Computed values

## V_O with added F near the a-ZrO2/a-Al2O3 interface, 0.1 angstroms inside the Al2O3 (amorphous) from interface 1
HSE06 results
remark: one site in one model; this method missed its lab check
isotropic O-17 hyperfine coupling constant of the atom with the largest spin density, charge state +2: -55.7 MHz

## oxygen interstitial near the heterointerface of an amorphous HfO2 film on amorphous InGa3Zn2O8, 0.4 Å into the amorphous InGa3Zn2O8 from interface 2, bonded to 1 Ga + 1 Hf + 1 O at charge 0, bonded to 1 Ga + 2 Hf + 1 Zn at charge -2
HSE06 results
remark: one site in one model; this method missed its lab check
isotropic O-17 hyperfine coupling constant of the atom with the largest spin density, charge state -1: -57.9 MHz

## oxygen interstitial near the heterointerface of an amorphous Al2O3 film on amorphous SiO2, 2.0 Å from interface 1 in a-Al2O3, bonded to 3 Al for q = +2 and to 4 Al for q = -2
HSE06 results
remark: one site in one model; this method missed its lab check
isotropic O-17 hyperfine coupling constant of the atom with the largest spin density, charge state -1: -39.3 MHz

## O at an interstitial site near the interface between (001)-oriented bixbyite In2O3 and an amorphous Al2O3 overlayer, 7.5 Å into the bixbyite In2O3 from interface 1, bonded to 1 In + 2 O at charge +2, bonded to 4 In at charge -2
HSE06 results
remark: one site in one model; the defect moves or rebonds away from this site; its depth differs with its charge; this method missed its lab check
isotropic O-17 hyperfine coupling constant of the atom with the largest spin density, charge state -1: -39.9 MHz